Simulation summary

With r²SCAN+D4, we obtain for Lu2Te3 (lutetium(III) telluride) (space group No. 166) a magnetization M of 0.00 Bohr magnetons per atom.
Calculations on Chevrel-phase Mo3Te4 with DFT-HSE06 yield a computed E_g of 0.00 eV. Experiment gives Mo3Te4 (R-3) a band gap of 0 eV (hR15, a metal, no gap).
Calculations on the (0001) surface of Be4Si3BC3N (space group P63mc) with DFT-r2SCAN (remark: may be polar) yield an E_surf of 1.43 J/m².
With r²SCAN+U, we obtain for Ba4Mn3ThP8O32 (space group No. 12) a bulk modulus K of 63 GPa.
With DFT-r2SCAN, we obtain for TiMo3C4 (space group Pm) a magnetization M of 0.00 Bohr magnetons per atom.
Calculations on Zr2Ge2SbTe (space group P4/nmm) with r²SCAN+rVV10 yield an area-weighted mean surface energy from the Wulff construction of 0.58 J/m², a fraction of the Wulff shape covered by the predominant {hkl} family of 71 %, a Wulff shape flatness of 4.94, an elongation of the Wulff shape of 1, a sphericity (Wulff construction) of 0.63 and a formation energy of a 5 nm nanoparticle of -0.652 eV atom⁻¹.
With r²SCAN+U+rVV10, we obtain for NaCuO2 (space group C2/m) a computed E_g of 0.83 eV.
Calculations on AlYSr2Li4SiN6 (space group No. 8) with DFT-r2SCAN yield an average volume per atom of 12.1 Å3/atom.
Calculations on GdPd15Se31Cl (space group P1) with r²SCAN+rVV10 yield an average volume per atom of 22.3 Å3/atom.
Calculations on Be3Al2C3 (space group Cm) with DFT-r2SCAN yield a rigidity modulus of 145 GPa and a modulus of elasticity of 341 GPa.
With DFT-r2SCAN, we obtain for Hf2LuCsO6 (space group No. 25) an average volume per atom of 20.0 Å3/atom.
Calculations on TaSc2N3 (space group No. 194) with DFT-r2SCAN yield a density of 7.95 g/cc, an E_compound − E_competing phases of 1 meV atom⁻¹, an energy of cohesion of 7.04 eV atom⁻¹ and a N(E_F) of 0.05 per eV per atom.